DFT results

[r²SCAN ΔSCF on r²SCAN+rVV10 geometries] clean (010)-oriented NiSi surface (Pnma convention, b shorter than a and c), surface Ni atom (bonded to 4 Si, and to Cl of the adsorbate; 0.2 Å above the adsorbate-free surface's top heavy atom) beside reacted SiH2Cl2 (split into ClH2Si (on Ni and Si) and Cl (on Si)), θ = 0.89 nm⁻² (remark: its lab check passed, but had no case like this; the thin slab distorts; the surface is metastable, as it has a lower form; other products may be lower): Ni 2p3/2 core-level shift with respect to the substrate line = -0.93 eV, Ni 2p3/2 initial-state shift vs. the substrate line = -0.93 eV, final-state relaxation term in BE(Ni 2p3/2) − BE(substrate Ni 2p3/2) = 0.00 eV